First-principles data

α-cristobalite SiO2(101) with a single-silanol surface concentration of 4.9 × 10¹⁴ cm⁻², reaction Si-O-H* + InMe3 → Si-O-InMe2* + CH4 (next cycle's ligand exchange; following O-H* + SiCl4 → O-SiCl3* + HCl and then O-SiCl3* + H2O → O-SiCl2(OH)* + HCl and then O-SiCl2(OH)* + H2O → O-SiCl(OH)2* + HCl and then O-SiCl(OH)2* + H2O → O-Si(OH)3* + HCl; the grafted Si is bonded to one O of the surface), cell area 1.63 nm² | HSE06-D3(BJ)//r2SCAN+rVV10 with a CCSD(T) cluster correction (remark: r2SCAN+rVV10 missed its lab check on barriers) | activation barrier (from the adsorbed state): 0.83 eV | transition-state energy (relative to the separated reactants): -0.11 eV | reverse barrier (from the adsorbed products): 1.63 eV | overall barrier (largest rise from any state to a later one, desorption included): 0.83 eV